Simulation summary

compound & symmetry & system & theory & remark & maximum zone-center phonon frequency (no LO-TO splitting) [cm⁻¹] \\
\hline
L12 Ni3Ge & Pm-3m & at 8 GPa & DFT-PBEsol & without LO-TO splitting & 321 \\
ScAlGaN3 & P3m1, No. 156 & - & PET-MAD-S 1.6 (machine-learned potential) & without LO-TO splitting & 741 \\
ordered Mo0.5W0.5C & P-3m1, No. 164 & - & DFT-PBEsol & without LO-TO splitting & 715 \\
KNbO2 & P63/mmc, No. 194 & - & DFT (LDA) & without LO-TO splitting & 679 \\
rock-salt TaC & Fm-3m, No. 225 & under 5 GPa pressure & DFT-PBE & without LO-TO splitting & 562 \\
CdPbO3 & R-3c & - & MACE-MPA-0 (machine-learned potential) & without LO-TO splitting & 530 \\
Co2ZrSi2 & I4/mmm, No. 139 & - & PET-OMAD-S (machine-learned potential) & without LO-TO splitting & 505 \\
TaCo2Al & P4/mmm, No. 123 & - & DFT (r2SCAN) & without LO-TO splitting & 358 \\